formula & symmetry & case & method & remark & result \\
\hline
Ta(N(CH$_3$)$_2$)(NH)(ad) → Ta(NH)(ad) + N(CH$_3$)$_2$(ad) (ε-TaN(10$\bar{1}$1) slab, N termination) & - & - & harmonic transition-state theory on RPBE//rev-vdW-DF2 & - & log10 k$_{fwd}$ (s⁻¹) at 200 °C 5.0; log10 k$_{fwd}$ (s⁻¹) at 300 °C 6.4; log10 k$_{fwd}$ (s⁻¹) at 400 °C 7.5; log10 k$_b$ (s⁻¹ per site, unit coverages) at 300 °C 6.5 \\
zinc-blende indium arsenide & F$\bar{4}$3m & tantalum-for-indium substitution ($\mathrm{Ta_{In}}$) & r2SCAN+rVV10 & - & d$_{NN}$(Ta–As) at q = +1 2.52 angstrom; off-center displacement of Ta (charge state +1) 0.05 angstrom \\
dicobalt hexacarbonyl tert-butylacetylene adsorbed on Ru(0001), with a full layer of H in fcc hollows & - & coverage 0.63 per nm², intact & r2SCAN+rVV10 & not checked against measurements & adsorption energy (negative if bound) -0.90 eV \\
GaN(0001) surface with hydrogen adatoms & - & reaction H* + H* → H2(g) (recombinative desorption) at two neighbouring top atoms (Sc-H and Ga-H), H on three top atoms in four, 1.05 nm² cell & transition-state theory on HSE06-D3(BJ)//r2SCAN+rVV10 & r2SCAN+rVV10 missed its lab check on barriers & lg(k/s⁻¹) at 700 °C 7.0; lg(k/s⁻¹) at 900 °C 8.0; lg(k/s⁻¹) at 1100 °C 8.8 \\
amorphous Ga-Zn oxide (Ga:Zn = 1:5) & - & Zn atom (bonded to 4 O; 2.66 Å from the defect) at interstitial H (charge -1; as a hydroxyl; nearest metals Zn at 2.2 Å, Ga at 2.3 Å, Zn at 2.5 Å, Zn at 2.6 Å and Zn at 2.7 Å) & HSE06 on r2SCAN geometries & such values missed their lab check; a learned potential made the glass; metals trap two of the electrons, and in HSE06 such forms are almost never as stable as charge +1; includes a lasting rearrangement of the glass & nuclear quadrupole coupling constant C_Q of ⁶⁷Zn -24.4 MHz \\
SF4 adsorbed on bare Rh(111) & - & coverage 1.01 per nm², intact & r2SCAN+rVV10 & - & deformation energy of the surface 0.12 eV; adsorbate deformation energy 0.66 eV; interaction term of the adsorption energy, with adsorbate and surface in their deformed geometries -2.26 eV; E$_c$^nl contribution to E$_{ads}$ -0.41 eV; change in zero-point energy upon adsorption -0.01 eV; highest harmonic wavenumber of the adsorbate 699 cm^-1 \\
O-site F dopant in amorphous InGaZnO (In/Ga/Zn = 2/1/1) & - & at an O site originally bonded to Zn at 1.94 Å, In at 2.12 Å, In at 2.14 Å, In at 2.19 Å, Fermi level at the conduction band minimum, against ½F2 and ½O2 & r2SCAN & a learned potential made the glass; not checked against measurements; one site in one model & formation energy in charge state +1 -0.89 eV \\
amorphous In-Ga-Zn oxide (In:Ga:Zn = 3:1:2) & - & O atom (bonded to 1 In, 1 Ga and 2 Zn at 1.87 to 2.30 Å), defect-free, quenched sample 1 & HSE06 on r2SCAN geometries & such values missed their lab check; a learned potential made the glass; the sign means little, as η is near 1 & NQCC C_Q for ¹⁷O 2.92 MHz \\
overall reaction W(C$_6$H$_6$)$_2$(g) + 2 SiH$_4$(g) = WSi$_2$(s) + 6 C$_2$H$_2$(g) + 4 H$_2$(g) & - & - & ωB97M(2) with measured sublimation enthalpies and rev-vdW-DF2's formation energy of the solid & the same calculation in ωB97M-V missed its lab check & ΔH$_{rxn}$(298 K) 9.84 eV \\
gas-phase dissociative ionization e⁻ + SbH2(vinyl) → SbH(vinyl)⁺ + H + 2 e⁻ & - & - & PBE0-D3(BJ)//ωB97X-D3(BJ) & not checked against measurements & thermochemical threshold E$_{th}$(0 K) 10.43 eV \\
amorphous mixed oxide of indium, gallium and zinc in the atomic proportions 2:1:2 & - & Zn atom (neighbours O at 1.92, 1.94, 1.99 and 2.10 Å; nearest metal In at 3.04 Å; 2.48 Å from the defect) at interstitial H (charge +1; as a hydroxyl; nearest metals Zn at 2.5 Å, Zn at 2.6 Å, In at 2.8 Å, Zn at 2.9 Å and Zn at 3.0 Å) & HSE06 on r2SCAN geometries & such values missed their lab check; a learned potential made the glass & nuclear quadrupole coupling constant C_Q of ⁶⁷Zn 24.2 MHz; EFG asymmetry parameter η 0.45 \\
amorphous Si3N4 with 4.3 NH2 and 4.3 NH per nm² & - & C atom (bonded to 2 H, N and C) of intact adsorbed BuNH2, coverage 0.86 per nm² & r2SCAN+rVV10 & one small patch, and a learned potential made the glass; the surface is metastable, as it has a lower form; a bond of the surface opens & length of the C–H bond 1.09 angstrom; length of the C–N bond 1.49 angstrom; interatomic distance between bonded C atoms 1.52 angstrom; height relative to the topmost heavy atom of the surface before adsorption 1.0 angstrom \\
reactant complex of the gas-phase reaction Ru(chd)(CO)2 + Si(OH)2(OSiH3)2 → RuH(OSi(OH)(OSiH3)2)(chd)(CO)2 & - & singlet; second reactant: a molecular model of a geminal silanol; surface modeled: silica; chd: 1,3-cyclohexadiene & r2SCAN-D4//ωB97X-D3(BJ) & not checked against measurements & 298 K enthalpy referenced to the isolated reactants -121.6 kJ mol⁻¹ \\
indium gallium zinc oxide & R3m & germanium-for-indium substitution ($\mathrm{Ge_{In}}$) & HSE06 & - & d$_{NN}$(Ge–O) at q = +1 1.95 angstrom; off-center displacement of Ge (charge state +1) 0.00 angstrom \\
silicon & Fd$\bar{3}$m & in tension along [210], other stresses relaxed & r2SCAN & - & transverse strain ε_[001] under an applied tensile strain of 15% -5.4 %; transverse strain ε_[001] under an applied tensile strain of 17.5% -6.7 %; transverse strain ε_[001] under an applied tensile strain of 20% -8.3 %; transverse strain ε_[001] under an applied tensile strain of 22.5% -10.6 %; transverse strain ε_[001] under an applied tensile strain of 25% -13.0 % \\
Cl at the coincidence interface of Ir(111) with Al-terminated α-Al2O3(0001) & - & one solute atom per 0.77 nm², matched at 3:1 surface cells, rotated by 30°, Al2O3 strained by -1.1% and -1.1% & r2SCAN & this method missed its lab check; an idealized interface, with no sites tried inside the Al2O3; the cell's two interfaces act on each other across the thin layer & free-surface minus interface segregation energy per solute atom (Rice-Wang, negative = embrittling), with the solute on the Ir fracture surface -4.09 eV; work of separation with solute minus that without, per area (solute on the Ir side of the fracture) -0.85 J/m^2 \\
Ni solute atom in the Σ9 (221)/[1$\bar{1}$0] symmetric tilt GB of face-centred cubic Cu & - & one solute atom per 0.77 nm² & RPBE & the same calculation in r2SCAN missed its lab check & segregation energy at the most stable site, relative to a substitutional site in bulk Cu (negative = favorable segregation) 0.00 eV \\
Sn$_3$PtBa & I4mm & r2SCAN structure & LAK & - & a-axis ρ₀λ figure of merit in the constant-mean-free-path approximation 19.6 ×10⁻¹⁶ Ω m²; ρ₀λ product along c (constant mean free path approximation) 26.0 ×10⁻¹⁶ Ω m²; ρ×λ figure of merit (constant mean free path, from the isotropic average of the conductivity tensor) 21.4 ×10⁻¹⁶ Ω m² \\
Y-doped polar orthorhombic (Pca2_1) ZrO$_2$ with Y on 6.25% of cation sites, compensating vacancies on 1.56% and uncompensated vacancies on 3.12% of the O sites & - & stress-free, one quasi-random Zr30Y2O61 cell & r2SCAN & not checked against measurements & computed bandgap energy (counting any defect levels) 1.20 eV \\
the reaction 1/2 [CoCl2]2(g) + 3 SiH3CH3(g) → CoSi2(s) + SiCl2(g) + 3 H2(g) + 3 CH4(g) & - & - & ωB97M(2) with measured sublimation enthalpies and rev-vdW-DF2's formation energy of the solid & the same calculation in ωB97M-V missed its lab check & ΔH$_{rxn}$(298 K) -2.54 eV \\
amorphous-phase In$_2$O$_3$ & - & O atom (bonded to 4 In; 3.58 Å from the defect) at interstitial H (charge -1; as a hydroxyl; nearest metals In at 2.7 Å, In at 2.9 Å, In at 2.9 Å, In at 3.0 Å and In at 3.2 Å) & r2SCAN & such values missed their lab check; a learned potential made the glass; the structure isn't a minimum in HSE06; it may ionize in a larger cell; metals trap two of the electrons, and in HSE06 such forms are almost never as stable as charge +1; includes a lasting rearrangement of the glass & NQCC C_Q for ¹⁷O 2.90 MHz; EFG asymmetry parameter η 0.75 \\
gas-phase reaction Nb(iPr)Cl4 → NbCl4 + iPr & - & - & r2SCAN-D4//PBE0-D3(BJ) & not checked against measurements & bond dissociation energy at 298 K (as an enthalpy) 134.5 kJ mol⁻¹ \\
FeSi-type ruthenium monosilicide & - & interstitial chlorine ($\mathrm{Cl_{i}}$) & DD-RSH-CAM & - & d$_{NN}$(Cl–Si) at q = +1 2.09 angstrom; d$_{NN}$(Cl–Si) at q = 0 2.09 angstrom \\
Hf$_{0.5}$Zr$_{0.5}$O$_2$ in the antipolar Pbca structure with a cation-site Sn doping level of 37.5% & - & stress-free, one quasi-random Sn12Hf10Zr10O64 cell & r2SCAN+rVV10 & - & mean q$_B$(Sn) 2.60 e; mean q$_B$(Hf) 2.73 e; mean q$_B$(Zr) 2.69 e; mean q$_B$(O) -1.33 e \\